DFT results

[ωB97X-D3(BJ)] gaseous GeHF2Cl⁺, doublet, cation of: chlorodifluorogermane: Hirshfeld charge on Ge = 0.78 e, Hirshfeld charge on H = 0.07 e, Hirshfeld charge on each F atom = -0.14 e, Hirshfeld charge on Cl = 0.44 e, Hirshfeld spin on Ge = 0.02, Hirshfeld spin on H = 0.00
[r²SCAN] Ru [Fm-3m, cubic], [100] tensile deformation with full transverse and shear relaxation (remark: past the first instability in r2SCAN): shortest interatomic distance d(Ru–Ru) at the highest stress for pairs that were neighbours before straining = 2.54 Å, longest Ru–Ru bond length at peak stress (bonds as defined in the unstrained crystal) = 2.93 Å
[ωB97M-V//ωB97X-D3(BJ)] gaseous SiHMe3, name: trimethylsilane: E(cation//cation) − E(cation//neutral) = -1.01 eV
[r²SCAN] a-InGaZnO4 obtained at a quenching rate of 270 K ps⁻¹, O atom (bonded to 1 In, 1 Ga and 1 Zn; 4.00 Å from the defect) at an O vacancy (charge +2; the missing O was bonded to 1 In and 2 Zn; nearest metals Zn at 1.9 Å, Zn at 2.3 Å, In at 2.4 Å, Zn at 3.3 Å and In at 3.3 Å) (remark: not checked against measurements; a learned potential made the glass; without the cell's charged background, about 0.2 eV higher per unit of positive charge; with the core hole its sign may differ): O 1s XPS binding energy shift (initial-state approximation) referenced to the mean of all O sites in the defect-free film = -0.09 eV, initial-state contribution to the O 1s binding energy shift, referenced to the same atom with no defect present = -0.10 eV